Simulation summary

When Te-site Se in Ag2 Mg3 Te4 (space group No. 215) (1 in 16) is calculated with PBE+D3 (remark: doubtful: it includes the strain energy of another functional's geometry), the substitution energy E_sub is -0.6 eV.

We ran MACE-MPA-0 (machine-learned potential) on the (110) facet of Hf1 O6 Si1 Sr2 (space group No. 225) (8.2 Å film) and found that its surface energy per unit area is 2.2 J m-2.

We ran DFT (r2SCAN) on a neutral vacancy on the Pt sublattice (site 2 of 3) in Al2 Pt3 Zn3 (space group No. 6) (32-atom cell) and found that its near-Fermi-level density of states (DOS, window half-width ≈ 0.4 eV) is 0.268 states/eV per atom.

We ran TPSS on the (0001) surface of beta-Si3N4 (space group P63/m) (7.3 Å film) (remark: doubtful: it includes the strain energy of another functional's geometry) and found that its surface energy per unit area is 2.8 J m-2. In experiments on Si3N4 (phase not stated), the mean surface energy is 1.8 J/m² (clean powder surface).

When the (100) facet of Ag1 Br1 Cl3 Li3 (space group No. 107) (12.9 Å film) is calculated with DFT (PBEsol), the ionisation energy is 5.8 eV.

We ran DFT (PBEsol) on the (010) facet of Mn1 P2 V1 (space group No. 31) (15.8 Å film) (remark: doubtful) and found that its near-Fermi-level density of states (DOS, window half-width ≈ 0.2 eV) is 0.827 states/eV per atom.

We ran DFT (PBEsol) on the (110) facet of L10 NiZn (5.8 Å film) and found that its near-Fermi-level density of states (DOS, window half-width ≈ 0.2 eV) is 0.457 states/eV per atom.

We ran DFT (r2SCAN) on the (001) facet of FeB-type YNi (13.5 Å film) (remark: doubtful: it includes the strain energy of another functional's geometry) and found that its surface energy per unit area is 1.4 J m-2.